Simulation summary

## AgVGe (P4/nmm)
DFT-PBEsol results
Drude plasma energy (mean over directions): 4.264 eV
Drude plasma energy (in the basal plane): 4.678 eV
Drude plasma energy (along c): 3.286 eV
resistivity times mean free path, ρλ (mean over directions): 9.977 10⁻¹⁶ Ω m²
resistivity times mean free path, ρλ (in the basal plane): 8.483 10⁻¹⁶ Ω m²
resistivity times mean free path, ρλ (along c): 15.40 10⁻¹⁶ Ω m²

## hexagonal lithium niobite (P6_3/mmc), under uniaxial strain of +2% in the [11-20] direction
DFT-PBEsol results
lowest optical phonon at the zone centre (negative if imaginary): 67.04 cm⁻¹

## Ti5NbC3N3 (P3m1)
DFT-PBEsol results
lowest optical phonon at the zone centre (negative if imaginary): 117.0 cm⁻¹
resistivity from phonons at 300 K (in the basal plane): 17.33 μΩ cm
resistivity from phonons at 300 K (along c): 24.34 μΩ cm
electron-phonon coupling constant λ: 0.531
electrons' mean free path at 300 K: 5.735 nm

## tetragonal intermetallic CaAgIn (I4/mmm)
DFT (LDA) results
density of states within about 0.2 eV of the Fermi level: 0.404 states/eV per atom